DFT results

Calculations on ZrV2C [P6_3/mmc, #194] with PET-OMat-S (machine-learned potential) (remark: without LO-TO splitting) yield a highest-frequency Γ mode without LO–TO splitting of 652 cm⁻¹.
With HSE06, we obtain for CuNiGe4 [R-3m] (remark: without LO-TO splitting) a highest-frequency Γ mode without LO–TO splitting of 211 cm⁻¹.
With PBEsol, we obtain for ordered Ba0.5Sr0.5In2S2Se2 [C222, #21] (at a pressure of 4 GPa) (remark: without LO-TO splitting) a highest-frequency Γ mode without LO–TO splitting of 356 cm⁻¹.
Calculations on eta-AuSn4 [Ccce, #68] (+1.6% [100] uniaxial strain, lateral dimensions fixed) with PET-OMAD-S (machine-learned potential) (remark: without LO-TO splitting) yield a highest-frequency Γ mode without LO–TO splitting of 134 cm⁻¹.
Calculations on SnSi6C [P3m1] (at 5 GPa) with HSE06 (remark: without LO-TO splitting) yield a highest-frequency Γ mode without LO–TO splitting of 640 cm⁻¹.
With r2SCAN, we obtain for ordered KTa0.5Nb0.5O3 [Imm2, #44] (+2% biaxial strain in (010), no Poisson relaxation) (remark: without LO-TO splitting) a highest-frequency Γ mode without LO–TO splitting of 887 cm⁻¹.
Calculations on MgScCuSn [F-43m, #216] (fixed MgScPdSn cell) with PBEsol (remark: without LO-TO splitting) yield a highest-frequency Γ mode without LO–TO splitting of 228 cm⁻¹.
Calculations on Mo6B3C [Amm2, #38] ((001)-plane biaxial strain: -1.5%) with PBEsol (remark: without LO-TO splitting) yield a highest-frequency Γ mode without LO–TO splitting of 590 cm⁻¹.
Calculations on RbKAuSb [P2_1/m, #11] (fixed RbKAuAs cell) with r2SCAN (remark: without LO-TO splitting) yield a highest-frequency Γ mode without LO–TO splitting of 196 cm⁻¹.
Calculations on V2Ni2PtPd [Pmm2, #25] ((100)-plane biaxial strain: -1.5%) with PBEsol (remark: without LO-TO splitting) yield a highest-frequency Γ mode without LO–TO splitting of 290 cm⁻¹.
With r2SCAN, we obtain for Ca4TeSI2 [P2/m, #10] (remark: without LO-TO splitting) a highest-frequency Γ mode without LO–TO splitting of 263 cm⁻¹.
With HSE06, we obtain for PtNi [R-3m, #166] (remark: without LO-TO splitting) a highest-frequency Γ mode without LO–TO splitting of 228 cm⁻¹.